DFT results

GaAl<sub>2</sub>BP<sub>4</sub> in R3m (-2.4% (0001) biaxial strain) was studied in r²SCAN+rVV10, where its calculated bandgap energy equals 1.1 eV.